Computed values

According to HSE06 on r2SCAN+rVV10 geometries, a free-standing (110) film of 6 cation layers cut from tetragonal (P42/nmc) ZrO2 (indexed on a 3.6 × 3.6 × 5.2 Å cell, with 1 × (3 O replaced by 2 N) on each face per 26 Å² cell) (remark: this method missed its lab check; it may have no barrier to the lower form; only metastable; the k-mesh can miss a band edge) has an average bulk-referenced IP of the two surfaces of 9.04 eV.
According to one-shot HSE06 on r2SCAN+rVV10 orbitals and geometries, a free-standing (111) film of 6 cation layers cut from polar orthorhombic (Pca21) ZrO2 (polar axis c, with 1 × (OH⁻ added on the positive face and H⁺ added on the negative face), doped with 2 Y for Zr and 1 O vacancy per 46 Å² cell, dopants in the outermost cation layer at the polarization's positive face) (remark: not checked against measurements; includes a lasting rearrangement of the host; sensitive to the arrangement of H; the k-mesh can miss a band edge) has an IP of the P+ surface of 6.69 eV, an IP on the negative side of the polarization of 7.05 eV, an E_vac − E_CBM at the positive polar face of 1.19 eV, an electron affinity of the negative polar surface of 1.55 eV and a theoretical bandgap (counting any surface states) of 5.51 eV.
At the r2SCAN+rVV10 level, a substrate-free brookite-type TiO₂ film ((210) orientation, 4 cation layers) (top and bottom surfaces each with 7 H₂O added per 73 Å², Miller indices of the 9.2 × 5.4 × 5.1 Å cell) (remark: the same calculation in HSE06 missed its lab check; some molecules are loosely bound and turn easily; sensitive to the arrangement of H; the k-mesh can miss a band edge) shows an average bulk-referenced IP of the two surfaces of 6.75 eV.
At the r2SCAN+rVV10 level, a vacuum-separated ZrO₂ (101) slab containing 6 cation planes and constructed from the tetragonal structure (space group P42/nmc) (clean film indexed on a 3.6 × 3.6 × 5.2 Å cell, 1 Hf_Zr per 45 Å² surface supercell, dopants in the outer cation layer) (remark: not checked against measurements; the k-mesh can miss a band edge) shows an IP (surface near the dopants) of 7.12 eV, an ionization energy at the surface far from the dopants of 7.07 eV, a depth of the conduction band minimum below the vacuum level of the face near the dopants of 2.97 eV, a χ (surface far from the dopants) of 2.93 eV and a theoretical bandgap (counting any surface states) of 4.15 eV.
According to one-shot HSE06 on r2SCAN+rVV10 orbitals and geometries, an unsupported (001) nanosheet comprising 6 cationic layers of m-ZrO₂ (P21/c) (bare 2×1 supercell of 54 Å² with 2 Sm substituting for Zr and 1 O vacancy, dopants in cation layer 2 from the surface) (remark: not checked against measurements; includes a lasting rearrangement of the host; the k-mesh can miss a band edge; 4f levels left out) has an IP (surface near the dopants) of 8.34 eV, an ionization energy at the surface far from the dopants of 8.87 eV, a depth of the conduction band minimum below the vacuum level of the face near the dopants of 2.97 eV, a χ (surface far from the dopants) of 3.50 eV and a theoretical bandgap (counting any surface states) of 5.37 eV.
According to one-shot HSE06 on r2SCAN+rVV10 orbitals and geometries, a free-standing (111) film of 6 cation layers cut from polar orthorhombic (Pca21) HfO2 (polar axis c, with 1 × (OH⁻ added on the positive face and H⁺ added on the negative face), doped with 1 Ti for Hf per 45 Å² cell, dopants in the outermost cation layer at the polarization's negative face) (remark: not checked against measurements; sensitive to the arrangement of H; the k-mesh can miss a band edge) has an IP of the P+ surface of 7.29 eV, an IP on the negative side of the polarization of 6.84 eV, an E_vac − E_CBM at the positive polar face of 2.61 eV, an electron affinity of the negative polar surface of 2.17 eV and a theoretical bandgap (counting any surface states) of 4.67 eV.
According to r2SCAN+rVV10, a vacuum-separated HfO₂ (111) slab containing 6 cation planes and constructed from the non-centrosymmetric orthorhombic structure (space group Pca2_1) (c as the polar axis, per 1×2 cell of area 90 Å²: 2 Al replacing Hf in the innermost layers, 1 O missing, negative surface decorated with 2 H⁺ and positive surface with as many OH⁻) (remark: not checked against measurements; sensitive to the arrangement of H; the k-mesh can miss a band edge) has an IP of the P+ surface of 6.47 eV, an IP on the negative side of the polarization of 6.02 eV, an E_vac − E_CBM at the positive polar face of 2.10 eV, an electron affinity of the negative polar surface of 1.66 eV and a theoretical bandgap (counting any surface states) of 4.36 eV.
At the one-shot HSE06 on r2SCAN+rVV10 orbitals and geometries level, a freestanding (100)-oriented film of SnO₂ in the α-PbO₂ structure (Pbcn, 2 cation layers thick) (bare slab, Miller indices for a 4.7 × 5.7 × 5.2 Å cell) (remark: this method missed its lab check; the k-mesh can miss a band edge) shows an average bulk-referenced IP of the two surfaces of 9.62 eV.
According to r2SCAN+rVV10, an unsupported (-111) nanosheet comprising 6 cationic layers of m-ZrO₂ (P21/c) (with 2 H2O taken up on each face, doped with 1 Ge for Zr per 44 Å² cell, dopants in the outermost cation layer) (remark: not checked against measurements; sensitive to the arrangement of H; the k-mesh can miss a band edge) has an IP (surface near the dopants) of 6.19 eV, an ionization energy at the surface far from the dopants of 6.62 eV, a depth of the conduction band minimum below the vacuum level of the face near the dopants of 1.94 eV, a χ (surface far from the dopants) of 2.36 eV and a theoretical bandgap (counting any surface states) of 4.26 eV.
At the r2SCAN+rVV10 level, a free-standing (111) film of 6 cation layers cut from polar orthorhombic (Pca21) HfO2 (polar axis c, with 1 × (OH⁻ added on the positive face and H⁺ added on the negative face), doped with 2 La for Hf and 1 O vacancy per 45 Å² cell, dopants in the outermost cation layer at the polarization's negative face) (remark: not checked against measurements; includes a lasting rearrangement of the host; sensitive to the arrangement of H; the k-mesh can miss a band edge) shows an IP of the P+ surface of 6.51 eV, an IP on the negative side of the polarization of 5.29 eV, an E_vac − E_CBM at the positive polar face of 2.24 eV, an electron affinity of the negative polar surface of 1.01 eV and a theoretical bandgap (counting any surface states) of 4.28 eV.
At the HSE06 on r2SCAN+rVV10 geometries level, a vacuum-separated HfO₂ (112) slab containing 8 cation planes and constructed from the tetragonal structure (space group P42/nmc) (indexed to lattice parameters 3.6, 3.6 and 5.2 Å, both faces N-substituted, each with 1 × (2 N for 3 O) per 36 Å² cell) (remark: this method missed its lab check; it may have no barrier to the lower form; only metastable; the k-mesh can miss a band edge) shows an average bulk-referenced IP of the two surfaces of 6.94 eV.
At the one-shot HSE06 on r2SCAN+rVV10 orbitals and geometries level, a free-standing (001) film of 6 cation layers cut from polar orthorhombic (Pca21) Hf0.5Zr0.5O2 (polar axis c, Hf and Zr in alternate planes, 1×2 cell, with 2 × (OH⁻ added on the positive face and H⁺ added on the negative face), doped with 1 La for Hf and 1 F for O per 53 Å² cell, dopants in the outermost cation layer at the polarization's negative face) (remark: not checked against measurements; sensitive to the arrangement of H; the k-mesh can miss a band edge) shows an IP of the P+ surface of 7.62 eV, an IP on the negative side of the polarization of 6.64 eV, an E_vac − E_CBM at the positive polar face of 2.21 eV, an electron affinity of the negative polar surface of 1.23 eV and a theoretical bandgap (counting any surface states) of 5.41 eV.
According to one-shot HSE06 on r2SCAN+rVV10 orbitals and geometries, a free-standing (101)-oriented anatase TiO₂ film (I41/amd, 6 cation layers thick) (2×1, no adsorbates, 1 Mg_Ti + 1 V_O / 39 Å², dopants in the outermost cation layer) (remark: not checked against measurements; the k-mesh can miss a band edge) has an IP (surface near the dopants) of 7.85 eV and an ionization energy at the surface far from the dopants of 8.37 eV.
According to r2SCAN+rVV10, an unsupported (101) slab of rutile GeO₂ (space group P42/mnm) containing 6 cation layers (2×1 cell (46 Å²), 1 O on each side, each exchanged for 2 F) (remark: the same calculation in HSE06 missed its lab check; the k-mesh can miss a band edge) has an average bulk-referenced IP of the two surfaces of 9.28 eV.
According to one-shot HSE06 on r2SCAN+rVV10 orbitals and geometries, an unsupported (-111) nanosheet comprising 6 cationic layers of m-Hf₀.₅Zr₀.₅O₂ (P21/c) (Hf and Zr in alternate planes, with 2 H2O taken up on each face, doped with 1 Sr for Hf and 1 O vacancy per 44 Å² cell, dopants in the middle layers) (remark: not checked against measurements; sensitive to the arrangement of H; the k-mesh can miss a band edge) has an IP at the higher-vacuum-level face (pre-doping) of 7.27 eV, an IP at the lower-vacuum-level face (pre-doping) of 7.35 eV, an EA on the side with the higher vacuum level before dopant incorporation of 2.10 eV, an electron affinity on the side that had the lower vacuum level in the undoped film of 2.17 eV and a theoretical bandgap (counting any surface states) of 5.18 eV.
At the r2SCAN+rVV10 level, a free-standing (100) film of 6 cation layers cut from β (C2/m) Ga2O3 (indexed on a 12.2 × 3.0 × 5.8 Å cell, 2×1 cell, bare, doped with 1 In for Ga per 35 Å² cell, dopants in the middle layers) (remark: not checked against measurements; the k-mesh can miss a band edge) shows an IE (higher-E_vac face) of 7.35 eV, an ionization energy (IE) on the side with the lower vacuum energy of 7.20 eV, an EA (higher-vacuum-level surface) of 4.58 eV, an electron affinity of the surface with the lower vacuum level of 4.43 eV and a theoretical bandgap (counting any surface states) of 2.77 eV.
According to r2SCAN+rVV10, an unsupported (-111) nanosheet comprising 6 cationic layers of m-Hf₀.₅Zr₀.₅O₂ (P21/c) (Hf and Zr in alternate planes, with 2 H2O taken up on each face, doped with 1 Si for Hf per 44 Å² cell, dopants in the middle layers) (remark: not checked against measurements; sensitive to the arrangement of H; the k-mesh can miss a band edge) has an IP at the higher-vacuum-level face (pre-doping) of 6.16 eV, an IP at the lower-vacuum-level face (pre-doping) of 6.60 eV, an EA on the side with the higher vacuum level before dopant incorporation of 2.09 eV, an electron affinity on the side that had the lower vacuum level in the undoped film of 2.54 eV and a theoretical bandgap (counting any surface states) of 4.07 eV.
At the r2SCAN+rVV10 level, a free-standing (100) film of 6 cation layers cut from polar orthorhombic (Pca21) HfO2 (polar axis c, 1×2 cell, bare, doped with 2 Sc for Hf and 1 O vacancy per 51 Å² cell, dopants in the middle layers) (remark: not checked against measurements; the doped film is only metastable; the k-mesh can miss a band edge) shows an IE (higher-E_vac face) of 7.67 eV, an ionization energy (IE) on the side with the lower vacuum energy of 7.40 eV, an EA (higher-vacuum-level surface) of 3.68 eV, an electron affinity of the surface with the lower vacuum level of 3.40 eV and a theoretical bandgap (counting any surface states) of 4.00 eV.
At the r2SCAN+rVV10 level, a free-standing (110) film of 6 cation layers cut from rutile (P42/mnm) TiO2 (2×1 cell, bare, doped with 2 Sc for Ti and 1 O vacancy per 38 Å² cell, dopants in the second cation layer) (remark: not checked against measurements; the k-mesh can miss a band edge) shows an IP (surface near the dopants) of 7.08 eV, an ionization energy at the surface far from the dopants of 7.58 eV, a depth of the conduction band minimum below the vacuum level of the face near the dopants of 4.80 eV, a χ (surface far from the dopants) of 5.29 eV and a theoretical bandgap (counting any surface states) of 2.28 eV.
At the one-shot HSE06 on r2SCAN+rVV10 orbitals and geometries level, an unsupported (110) slab of rutile GeO₂ (space group P42/mnm) containing 6 cation layers ((2×1) surface supercell, unpassivated, 2 Sc_Ge + 1 V_O per 36 Å², dopants in the central layers) (remark: not checked against measurements; the k-mesh can miss a band edge) shows an IE (higher-E_vac face) of 9.01 eV, an ionization energy (IE) on the side with the lower vacuum energy of 8.30 eV, an EA (higher-vacuum-level surface) of 6.50 eV, an electron affinity of the surface with the lower vacuum level of 5.79 eV and a theoretical bandgap (counting any surface states) of 2.51 eV.
According to one-shot HSE06 on r2SCAN+rVV10 orbitals and geometries, an unsupported (001) nanosheet comprising 6 cationic layers of m-ZrO₂ (P21/c) ((2×1) surface supercell, unpassivated, 1 Al_Zr + 1 F_O per 54 Å², dopants in the central layers) (remark: not checked against measurements; the k-mesh can miss a band edge) has an IE (higher-E_vac face) of 8.93 eV, an ionization energy (IE) on the side with the lower vacuum energy of 8.81 eV, an EA (higher-vacuum-level surface) of 3.48 eV, an electron affinity of the surface with the lower vacuum level of 3.36 eV and a theoretical bandgap (counting any surface states) of 5.45 eV.
At the r2SCAN+rVV10 level, a free-standing (010) film of 6 cation layers cut from polar orthorhombic (Pca21) HfO2 (polar axis c, 2×1 cell, bare, doped with 1 Si for Hf per 53 Å² cell, dopants in the middle layers) (remark: not checked against measurements; the k-mesh can miss a band edge) shows an IP at the higher-vacuum-level face (pre-doping) of 8.18 eV, an IP at the lower-vacuum-level face (pre-doping) of 8.09 eV, an EA on the side with the higher vacuum level before dopant incorporation of 3.97 eV, an electron affinity on the side that had the lower vacuum level in the undoped film of 3.88 eV and a theoretical bandgap (counting any surface states) of 4.21 eV.
At the one-shot HSE06 on r2SCAN+rVV10 orbitals and geometries level, a vacuum-separated ZrO₂ (010) slab containing 6 cation planes and constructed from the non-centrosymmetric orthorhombic structure (space group Pca2_1) (P ∥ c, bare 2×1 slab cell, 2 Gd-for-Zr substitution(s) and 1 O vacancy per 54 Å², dopants mid-film) (remark: not checked against measurements; the doped film is only metastable; the k-mesh can miss a band edge; 4f levels left out) shows an IE (higher-E_vac face) of 8.76 eV, an ionization energy (IE) on the side with the lower vacuum energy of 8.65 eV, an EA (higher-vacuum-level surface) of 3.99 eV, an electron affinity of the surface with the lower vacuum level of 3.88 eV and a theoretical bandgap (counting any surface states) of 4.77 eV.
At the r2SCAN+rVV10 level, a (0001)-cut slab of B4 (wurtzite, P63mc) ZnO with 7 cationic layers and vacuum on both sides (OH⁻/H⁺ adsorbed on the positive/negative polar surface, 2 of each per 2×2 supercell of area 36 Å²) (remark: not checked against measurements; sensitive to the arrangement of H; the k-mesh can miss a band edge) shows an IP of the P+ surface of 4.25 eV, an IP on the negative side of the polarization of 4.67 eV, an E_vac − E_CBM at the positive polar face of 3.02 eV, an electron affinity of the negative polar surface of 3.44 eV and a theoretical bandgap (counting any surface states) of 1.23 eV.
At the one-shot HSE06 on r2SCAN+rVV10 orbitals and geometries level, a free-standing (100) film of 6 cation layers cut from polar orthorhombic (Pca21) Hf0.5Zr0.5O2 (polar axis c, Hf and Zr in alternate planes, 1×2 cell, bare, doped with 2 Nd for Hf and 1 O vacancy per 51 Å² cell, dopants in the middle layers) (remark: not checked against measurements; the doped film is only metastable; the k-mesh can miss a band edge; 4f levels left out) shows an IP at the higher-vacuum-level face (pre-doping) of 8.07 eV, an IP at the lower-vacuum-level face (pre-doping) of 8.41 eV, an EA on the side with the higher vacuum level before dopant incorporation of 3.19 eV, an electron affinity on the side that had the lower vacuum level in the undoped film of 3.53 eV and a theoretical bandgap (counting any surface states) of 4.88 eV.